Simulation summary

At the r2SCAN+rVV10 level, an O dangling bond (backed by three Hf) with Cl in place of the O near the interface of amorphous HfO2 on monolayer WS2 (1.5 Å from interface 2 on the amorphous HfO2 side) (remark: one site in one model; shallow levels aren't counted) shows a stable charge state across the band gap of monolayer WS2 of 0.00 e.